DFT results

[r2SCAN] substitutional O_N in the TiN(001)-electrode/a-Ta2O5/TiN(001)-electrode stack, 4.2 angstrom beneath interface no. 1 within the electrode, bonding partners 6 Ti, 8.6×10¹³ per square centimetre (remark: one site in one model): O–Ti bond length, the shortest bond of the O atom = 2.19 angstrom, Bader charge of the O atom = -1.46 e